Calculated properties

| formula | symmetry | system | theory | remark | result |
|---|---|---|---|---|---|
| Ge(100)-(2×1):Cl (one Cl per dimer atom) with 0.8 O per nm² adsorbed | - | reaction O(g) → O(surface), simulation cell with a 1.28 nm² cross-section parallel to the surface | r2SCAN+rVV10 | this method missed its lab check on metals; a rebuilt layer, which a real surface needn't reach | mean ΔE_rxn from zero up to this coverage -5.46 eV |
| SiBr4* dissociation to SiBr3* + Br* over Si-precovered, Si-terminated Mo3Si(110) (11.8 adatoms/nm²) | - | 1.35 nm² of surface per periodic cell | RPBE//rev-vdW-DF2 | not checked against measurements; the surface itself rearranges | reaction energy relative to isolated adsorbed species, without coadsorbate interactions -0.96 eV |
| Rh2Si | Pnma | structure type Co2Si, b < a < c, shear plane (101), shear direction [010], all other σij = 0 | r2SCAN meta-GGA | - | strain perpendicular to the slip plane at a shear strain of 1.4% 0.0 %; strain perpendicular to the slip plane at a shear strain of 3.5% 0.2 %; strain perpendicular to the slip plane at a shear strain of 7% 0.6 %; strain perpendicular to the slip plane at a shear strain of 10.5% 1.6 %; strain perpendicular to the slip plane at a shear strain of 12.2% 2.2 %; strain perpendicular to the slip plane at a shear strain of 14% 2.9 % |
| normal-density SiO2 continuous random network generated by bond switching | - | reaction Si-O + HBr → Si-Br + H-O of one molecule with one Si-O bond, a single typical 1.6 Å bond between the attacked Si (bound to 4 O) and the leaving O (bound to 2 Si, bond angle 147°) | r2SCAN on r2SCAN+rVV10 geometries | the same calculation in r2SCAN+rVV10 missed its lab check on reaction energies; the glass is a bond-switching model; the attacked bond doesn't fully break | ΔE_rxn (vs. free molecule + empty glass, negative = favourable) 1.86 eV |
| Zn(C2H5)2 on Cl-precovered Ir(111) (6.8 Cl/nm²) | - | 1.03 nm² of surface per periodic cell | rev-vdW-DF2 | an adsorbed state may be short-lived; it may split as it lands | q_Bader(ads) 0.49 e; change in work function due to adsorption -0.40 eV; largest harmonic frequency of the adsorbed species 3066 cm⁻¹ |
| Me-amd(ads) + O(ads) → CH3NC(CH3)NCH2(ads) + OH(ads) on Co(0001) | - | Me-amd: N,N'-dimethylacetamidinate | harmonic transition-state theory on rev-vdW-DF2 | this method missed its lab check on barriers | 200 °C forward rate constant per site at unit coverages, log10(k/s⁻¹) 1.3; 300 °C forward rate constant per site at unit coverages, log10(k/s⁻¹) 3.4; 400 °C forward rate constant per site at unit coverages, log10(k/s⁻¹) 4.8; log₁₀(k_−1/s⁻¹), reverse step, per site with θ = 1 for each reacting adsorbate, T = 300 °C 4.6 |
| SiHCl3* dissociation to SiCl3* + H* over F-precovered (13.2 nm⁻²), Si-terminated C54-TiSi2(111) | - | 1.36 nm² of surface per periodic cell | RPBE//rev-vdW-DF2 | the barrier may be too high, as the path starts above the reactants' lowest state; the surface itself rearranges; counts from the reactant's rearranged layer; the top may be too high, as its layer is in a higher form than the reactant's; the search may have missed a lower arrangement of the layer; may include a further rebuilding of the surface; the layer is metastable; the clean surface's value is doubtful | transition-state energy relative to that on the clean surface, both referenced to the gas phase 2.56 eV |
| In-Ga-O in the amorphous phase (In:Ga at. ratio 2:1) | - | O atom (bonded to 4 In; 3.97 Å from the defect) at interstitial H (charge +1; as a hydroxyl; nearest metals Ga at 2.5 Å, In at 2.7 Å, In at 2.8 Å, Ga at 3.1 Å and In at 3.1 Å) | HSE06 on r2SCAN geometries | such values missed their lab check; a learned potential made the glass; includes a lasting rearrangement of the glass | C_Q (e²qQ/h) of ¹⁷O -3.78 MHz |
| In-Ga-O in the amorphous phase (In:Ga at. ratio 1:5) | - | O atom (bonded to 1 In and 2 Ga; 3.23 Å from the defect) at an O vacancy (charge +2; the missing O was bonded to 3 Ga; nearest metals Ga at 1.8 Å, Ga at 2.0 Å, Ga at 2.3 Å, Ga at 2.5 Å and Ga at 3.2 Å) | r2SCAN meta-GGA | such values missed their lab check; a learned potential made the glass; includes a lasting rearrangement of the glass | C_Q (e²qQ/h) of ¹⁷O 5.47 MHz; electric field gradient asymmetry parameter 0.35 |
| β-Si3N4(0001) with 6.0 OH and 6.0 NH per nm² | - | etch step (*N)2(*NH)Si(OH) + HF(g) + NH3(g) → (*N)2(*NH)SiF + H2O(g) + NH3(g) (HF replacing OH, with NH3 as the proton's relay), 1.50 nm² cell | HSE06-D3(BJ)//r2SCAN+rVV10 with a CCSD(T) cluster correction | not checked against measurements; the surface is metastable, as it has a lower form | ΣE(isolated products) − ΣE(isolated reactants) -0.28 eV; reaction energy ΔEr (free reactants to adsorbed products, desorption excluded) -1.26 eV; total desorption energy of the two gaseous products 0.99 eV |
| InCl2I + HI → InClI2 + HCl (gas-phase protonolysis) | - | - | ωB97X-D3(BJ) | - | first reactant's reacting In–Cl bond length 2.29 Å; Mayer bond order (MBO) of the reactive In–Cl bond in the first reactant 1.04; atomic charge of In in the first reactant from Hirshfeld population analysis 0.58 e; reacting H-I bond distance in reactant 2 1.61 Å; H–I Mayer bond order in the second reactant (reacting bond) 0.99 |
| near-interfacial oxygen vacancy in the HfSiO4/Si(001) system | - | 7.4 Angstrom into the amorphous HfSiO4 layer from interface 2, the lower Si(001) surface facing HfSiO4, site bonded to 1 Hf + 1 Si | r2SCAN meta-GGA | one site in one model; not converged with the cell's size; a lower structure may be missing; the same calculation in HSE06 missed its lab check | spacing of the (q/q−1) and (q+1/q) charge transition levels, U_eff = ε(q/q−1) − ε(q+1/q), at q = +1 -0.22 eV |